DFT results

crystal; system; theory; remark; indium-115 isotropic HFC constant [MHz]; axial component of the ¹¹⁵In hyperfine tensor, (A∥ − a_iso)/2 [MHz]
c-In2O3; N_O–Ga_In pair, charge 0, spin 1/2, on the In site with 6 O at a mean 2.19 Å, about C1 symmetry, nucleus: In with 5 O at 2.15 to 2.23 Å and 1 N at 2.18 Å, 2.18 Å from the atom with the most spin; r2SCAN on HSE06 geometries; the isotropic part lacks core polarization; -188; -2.56